* oxygen vacancy with an added fluorine atom near the interface of monoclinic HfO2(001) deposited on amorphous SiO2, at a depth of 5.9 Å in monoclinic HfO2 from interface 1: HSE (remark: one site in one model; this method missed its lab check) isotropic Hf-177 hyperfine coupling of the atom with the most spin (charge state 0) -17.0 MHz